First-principles data

rhombohedral ZnTlN3O6 in R3 by SCAN (remark: doubtful) -> mean electron effective mass 3.68 electron masses
monoclinic Pd2TeSeO6 in Cm, uniaxial [010] strain of -1% by mBEEF -> mean electron effective mass 0.91 electron masses
triclinic C13H12N2O2 in P-1, +1.6% isotropic strain within the (001) plane by HSE06+D3 -> mean electron effective mass 7.81 electron masses
rhombohedral InGaS3 in R3m by HSE06+D3 -> mean electron effective mass 0.29 electron masses